HSE predicts that Cl<sub>2</sub>NNi [C2/m] has a computed least direct gap of 4.94 eV. HSE gives As<sub>2</sub>CoO<sub>7</sub>Zn [P2<sub>1</sub>/c] a computed least direct gap of 3.53 eV. HSE predicts that KNa2MnCl6 [P1] has a computed least direct gap of 1.83 eV. HSE predicts that Ba<sub>5</sub>Bi<sub>2</sub>O<sub>10</sub> [Cc] has a computed least direct gap of 2.83 eV, a computed band gap with spin-orbit coupling of 2.82 eV and a computed least direct gap with spin-orbit coupling of 2.87 eV. HSE gives F<sub>5</sub>K<sub>2</sub>Pd [P4/mmm] a computed least direct gap of 2.82 eV. HSE predicts that BaRh<sub>4</sub>S<sub>8</sub> [C2/m] has a computed least direct gap of 1.94 eV and a computed band gap with spin-orbit coupling of 1.62 eV. HSE predicts that Cs<sub>3</sub>F<sub>5</sub>OTi [I4mm] has a computed least direct gap of 6.16 eV and a computed band gap with spin-orbit coupling of 6.15 eV. r2SCAN+rVV10 gives ordered Rb0.8K0.2At [Immm, No. 71] a computed least direct gap of 3.53 eV, a computed band gap with spin-orbit coupling of 2.69 eV and a computed least direct gap with spin-orbit coupling of 2.69 eV. r2SCAN+rVV10 gives LuBr2Cl [C2/m] a computed least direct gap of 4.46 eV. HSE predicts that Co<sub>2</sub>O<sub>8</sub>P<sub>2</sub>Sr [P-1] has a computed least direct gap of 5.06 eV. HSE predicts that H<sub>8</sub>IrLaNa<sub>2</sub> [P-3m1] has a computed least direct gap of 2.98 eV, a computed band gap with spin-orbit coupling of 2.91 eV and a computed least direct gap with spin-orbit coupling of 2.94 eV. HSE gives Ba2La2CoW2O12 [R-3m] a computed least direct gap of 3.27 eV and a computed band gap with spin-orbit coupling of 3.09 eV. HSE predicts that CoF<sub>2</sub>O<sub>3</sub>W [Cmcm] has a computed least direct gap of 3.96 eV and a computed band gap with spin-orbit coupling of 3.93 eV. HSE gives Cs<sub>3</sub>SiTe<sub>3</sub> [C2/m] a computed least direct gap of 2.73 eV, a computed band gap with spin-orbit coupling of 2.39 eV and a computed least direct gap with spin-orbit coupling of 2.57 eV. HSE gives Sr2CrPuO6 [P-1] a computed least direct gap of 2.52 eV. HSE gives C12H12N2O4 [P-1] a computed least direct gap of 4.20 eV and a computed band gap with spin-orbit coupling of 4.20 eV. HSE gives olivine lithium iron phosphate a computed least direct gap of 4.18 eV. HSE predicts that C<sub>3</sub>H<sub>9</sub>ClN<sub>4</sub>O<sub>7</sub> [P-1] has a computed least direct gap of 3.89 eV and a computed band gap with spin-orbit coupling of 3.85 eV. HSE gives Cs2Ho2PuS6 [C2/m] (remark: 4f levels left out) a computed least direct gap of 2.21 eV. r2SCAN+rVV10 gives C24H38N2O4 [P-1] a computed least direct gap of 3.18 eV. r²SCAN predicts that Cs<sub>4</sub>Mo<sub>3</sub>O<sub>20</sub>U<sub>3</sub> [P1] has a computed least direct gap of 2.43 eV and a computed band gap with spin-orbit coupling of 2.01 eV. HSE predicts that AlCu<sub>2</sub>GaSe<sub>4</sub> [I-42m] has a computed least direct gap of 1.37 eV and a computed band gap with spin-orbit coupling of 1.34 eV. When CuAl0.5Ga0.5Se2 (alloy) is measured, the band gap is 2.21 eV (single crystal, 10 K, from A exciton series, wavelength-modulated reflectivity). HSE gives C<sub>12</sub>H<sub>9</sub>ClMnN<sub>8</sub> [P-1] a computed least direct gap of 2.20 eV. HSE predicts that F<sub>8</sub>Ge<sub>3</sub> [P2<sub>1</sub>/c] has a computed least direct gap of 5.89 eV and a computed band gap with spin-orbit coupling of 5.87 eV.